Calculated properties

DFT-HSE06 predicts that Cd6MnO8 (Fm-3m, No. 225) has a formation energy from the elements of -1.2 eV atom⁻¹.